Compound & System & Method & Remark & Result \\
\hline
overlayer of CO on Si-terminated Mo$_{3}$Si(110) & 1.35 nm² of surface per periodic cell & RPBE//rev-vdW-DF2 & not checked against measurements; lies above a mixture of thinner and denser layers in rev-vdW-DF2 & average adsorption energy per adsorbate at a coverage of 6.7 nm⁻² (negative if bound) -1.07 eV; average adsorption energy per adsorbate at a coverage of 7.4 nm⁻² (negative if bound) -0.95 eV; average adsorption energy per adsorbate at a coverage of 8.9 nm⁻² (negative if bound) -0.77 eV \\
CO(ads) on tetragonal WSi$_{2}$(112), Si termination & 1.24 nm² of surface per periodic cell & RPBE//rev-vdW-DF2 & not checked against measurements; the surface itself rearranges; at best metastable in rev-vdW-DF2 & average adsorption energy per adsorbate at a coverage of 8.0 nm⁻² (negative if bound) -0.35 eV; average adsorption energy per adsorbate at a coverage of 12.1 nm⁻² (negative if bound) 0.01 eV \\
C$_{6}$H$_{6}$* on Ru(10-15) & 1.69 nm² of surface per periodic cell & rev-vdW-DF2 & not checked against measurements & average adsorption energy per adsorbate at a coverage of 0.6 nm⁻² (negative if bound) -2.53 eV; average adsorption energy per adsorbate at a coverage of 1.2 nm⁻² (negative if bound) -2.51 eV; average adsorption energy per adsorbate at a coverage of 1.8 nm⁻² (negative if bound) -2.42 eV; average adsorption energy per adsorbate at a coverage of 2.4 nm⁻² (negative if bound) -2.38 eV \\
NO adlayer on the Si-terminated TiSi(210) surface (b < c < a) & 0.97 nm² of surface per periodic cell & RPBE//rev-vdW-DF2 & not checked against measurements; the surface itself rearranges; a forced packing, past saturation & average adsorption energy per adsorbate at a coverage of 13.3 nm⁻² (negative if bound) -1.03 eV \\
surface-bound AlF on the mixed Al/Ir-terminated (110) plane of IrAl & 1.02 nm² of surface per periodic cell & rev-vdW-DF2 & not checked against measurements & average adsorption energy per adsorbate at a coverage of 11.7 nm⁻² (negative if bound) -2.59 eV \\
AlCl* on Pt(111) & 1.29 nm² of surface per periodic cell & optB88-vdW//rev-vdW-DF2 & not checked against measurements & average adsorption energy per adsorbate at a coverage of 0.8 nm⁻² (negative if bound) -3.85 eV; average adsorption energy per adsorbate at a coverage of 3.1 nm⁻² (negative if bound) -3.84 eV; average adsorption energy per adsorbate at a coverage of 4.7 nm⁻² (negative if bound) -3.83 eV; average adsorption energy per adsorbate at a coverage of 6.2 nm⁻² (negative if bound) -3.78 eV; average adsorption energy per adsorbate at a coverage of 7.8 nm⁻² (negative if bound) -3.72 eV; average adsorption energy per adsorbate at a coverage of 10.9 nm⁻² (negative if bound) -3.20 eV \\
adlayer of dmbd on Ru/Si-terminated CsCl-type RuSi(110) & 1.7 nm² cell, dmbd: 2,3-dimethylbutadiene & optB88-vdW//rev-vdW-DF2 & not checked against measurements & average adsorption energy per adsorbate at a coverage of 0.6 nm⁻² (negative if bound) -1.42 eV; average adsorption energy per adsorbate at a coverage of 1.2 nm⁻² (negative if bound) -1.36 eV; average adsorption energy per adsorbate at a coverage of 1.8 nm⁻² (negative if bound) -1.19 eV; average adsorption energy per adsorbate at a coverage of 2.4 nm⁻² (negative if bound) -1.08 eV \\
PhEt overlayer on Mo(110) & 1.75 nm² cell, PhEt: ethylbenzene & rev-vdW-DF2 & not checked against measurements; a forced packing, past saturation & average adsorption energy per adsorbate at a coverage of 2.9 nm⁻² (negative if bound) -1.91 eV \\
an adlayer of cod on Rh(111) & 1.01 nm² cell, cod: 1,5-cyclooctadiene & rev-vdW-DF2 & not checked against measurements; at best metastable in rev-vdW-DF2; a forced packing, past saturation & average adsorption energy per adsorbate at a coverage of 5.0 nm⁻² (negative if bound) 1.17 eV \\
adlayer of iPr-dad on Ni/Si-terminated NiSi(111) & 1.54 nm² cell, iPr-dad: 1,4-diisopropyl-1,4-diazabutadiene & optB88-vdW//rev-vdW-DF2 & not checked against measurements & average adsorption energy per adsorbate at a coverage of 0.6 nm⁻² (negative if bound) -3.31 eV; average adsorption energy per adsorbate at a coverage of 1.3 nm⁻² (negative if bound) -3.22 eV; average adsorption energy per adsorbate at a coverage of 1.9 nm⁻² (negative if bound) -2.78 eV; average adsorption energy per adsorbate at a coverage of 2.6 nm⁻² (negative if bound) -2.13 eV \\
adsorption layer of C$_{6}$H$_{6}$ on the (10-11) facet of hexagonal MoSi$_{2}$ with silicon termination & 1.07 nm² of surface per periodic cell & r2SCAN+rVV10//rev-vdW-DF2 & not checked against measurements; a wider cell binds a lone adsorbate more strongly & average adsorption energy per adsorbate at a coverage of 0.9 nm⁻² (negative if bound) -0.31 eV \\
overlayer of NH$_{3}$ on Si-terminated C54-phase TiSi$_{2}$(111) & 1.36 nm² of surface per periodic cell & optB88-vdW//rev-vdW-DF2 & not checked against measurements; the surface itself rearranges; at best metastable in rev-vdW-DF2; a forced packing, past saturation & average adsorption energy per adsorbate at a coverage of 5.1 nm⁻² (negative if bound) -0.25 eV \\
overlayer of CO on Si-terminated CoSi$_{2}$(111) & 1.12 nm² of surface per periodic cell & RPBE//rev-vdW-DF2 & not checked against measurements & average adsorption energy per adsorbate at a coverage of 12.6 nm⁻² (negative if bound) -0.14 eV \\
adsorbed layer of Zn atoms on Co(0001) & 0.85 nm² of surface per periodic cell & rev-vdW-DF2 & not checked against measurements; lies above a mixture of thinner and denser layers in rev-vdW-DF2 & average adsorption energy per adsorbate at a coverage of 4.7 nm⁻² (negative if bound) -1.44 eV; average adsorption energy per adsorbate at a coverage of 7.1 nm⁻² (negative if bound) -1.50 eV; average adsorption energy per adsorbate at a coverage of 9.4 nm⁻² (negative if bound) -1.50 eV \\
PF$_{3}$ adsorbate layer on Si-terminated PtSi(011), indexed with b < a < c & 1.58 nm² of surface per periodic cell & r2SCAN+rVV10//rev-vdW-DF2 & not checked against measurements; lies above a mixture of thinner and denser layers in rev-vdW-DF2 & average adsorption energy per adsorbate at a coverage of 1.3 nm⁻² (negative if bound) -0.69 eV; average adsorption energy per adsorbate at a coverage of 1.9 nm⁻² (negative if bound) -0.69 eV; average adsorption energy per adsorbate at a coverage of 2.5 nm⁻² (negative if bound) -0.78 eV; average adsorption energy per adsorbate at a coverage of 3.2 nm⁻² (negative if bound) -0.78 eV; average adsorption energy per adsorbate at a coverage of 3.8 nm⁻² (negative if bound) -0.83 eV; average adsorption energy per adsorbate at a coverage of 4.4 nm⁻² (negative if bound) -0.78 eV \\
an adlayer of CO on Si-terminated NiSi2(111) & 1.15 nm² cell & r2SCAN+rVV10//rev-vdW-DF2 & not checked against measurements & average adsorption energy per adsorbate at a coverage of 0.9 nm⁻² (negative if bound) -0.31 eV; average adsorption energy per adsorbate at a coverage of 3.5 nm⁻² (negative if bound) -0.41 eV; average adsorption energy per adsorbate at a coverage of 5.2 nm⁻² (negative if bound) -0.41 eV \\
1,5-cyclooctadiene (cod) adlayer on Ir(211) & 1.82 nm² cell, cod: 1,5-cyclooctadiene & optB88-vdW//rev-vdW-DF2 & not checked against measurements; a forced packing, past saturation & average adsorption energy per adsorbate at a coverage of 3.8 nm⁻² (negative if bound) -1.55 eV \\
overlayer of NH$_{3}$ on Al-terminated Al$_{3}$Ti(110) & 1.4 nm² of surface per periodic cell & rev-vdW-DF2 & not checked against measurements; at best metastable in rev-vdW-DF2 & average adsorption energy per adsorbate at a coverage of 5.7 nm⁻² (negative if bound) -0.50 eV \\
surface-bound PF$_{3}$ on the mixed Al/Rh-terminated (110) plane of RhAl & 1.01 nm² of surface per periodic cell & RPBE//rev-vdW-DF2 & not checked against measurements & average adsorption energy per adsorbate at a coverage of 1.0 nm⁻² (negative if bound) -1.19 eV; average adsorption energy per adsorbate at a coverage of 2.0 nm⁻² (negative if bound) -1.16 eV; average adsorption energy per adsorbate at a coverage of 3.0 nm⁻² (negative if bound) -1.17 eV; average adsorption energy per adsorbate at a coverage of 4.0 nm⁻² (negative if bound) -1.16 eV; average adsorption energy per adsorbate at a coverage of 4.9 nm⁻² (negative if bound) -0.75 eV; average adsorption energy per adsorbate at a coverage of 5.9 nm⁻² (negative if bound) -0.30 eV \\
NO adlayer/ε-TaN(10-11) (N-terminated) & 1.12 nm² of surface per periodic cell & rev-vdW-DF2 & not checked against measurements; the surface itself rearranges; at best metastable in rev-vdW-DF2 & average adsorption energy per adsorbate at a coverage of 6.3 nm⁻² (negative if bound) -3.00 eV \\
NO adlayer on the Si-terminated ZrSi$_{2}$(021) surface (c < a < b) & 0.92 nm² of surface per periodic cell & optB88-vdW//rev-vdW-DF2 & not checked against measurements; the surface itself rearranges; at best metastable in rev-vdW-DF2 & average adsorption energy per adsorbate at a coverage of 2.2 nm⁻² (negative if bound) -2.92 eV; average adsorption energy per adsorbate at a coverage of 7.6 nm⁻² (negative if bound) -2.62 eV; average adsorption energy per adsorbate at a coverage of 10.9 nm⁻² (negative if bound) -2.39 eV \\
(100) facet of δ-Ni$_{2}$Si (b < a < c setting), Ni-terminated, with adsorbed CO & 1.05 nm² of surface per periodic cell & optB88-vdW//rev-vdW-DF2 & not checked against measurements; at best metastable in rev-vdW-DF2; a forced packing, past saturation & average adsorption energy per adsorbate at a coverage of 15.3 nm⁻² (negative if bound) -0.58 eV \\
CH$_{3}$* on Ni(111) & 0.85 nm² of surface per periodic cell & r2SCAN+rVV10//rev-vdW-DF2 & not checked against measurements & average adsorption energy per adsorbate at a coverage of 1.2 nm⁻² (negative if bound) -2.16 eV; average adsorption energy per adsorbate at a coverage of 3.5 nm⁻² (negative if bound) -2.14 eV; average adsorption energy per adsorbate at a coverage of 4.7 nm⁻² (negative if bound) -2.15 eV; average adsorption energy per adsorbate at a coverage of 5.9 nm⁻² (negative if bound) -2.05 eV; average adsorption energy per adsorbate at a coverage of 7.1 nm⁻² (negative if bound) -1.97 eV; average adsorption energy per adsorbate at a coverage of 8.3 nm⁻² (negative if bound) -1.92 eV \\
surface-bound CH$_{3}$ on the mixed Al/Co-terminated (110) plane of CoAl & 0.91 nm² of surface per periodic cell & optB88-vdW//rev-vdW-DF2 & not checked against measurements; a forced packing, past saturation; the program warned about an electronic state & average adsorption energy per adsorbate at a coverage of 12.1 nm⁻² (negative if bound) -1.31 eV \\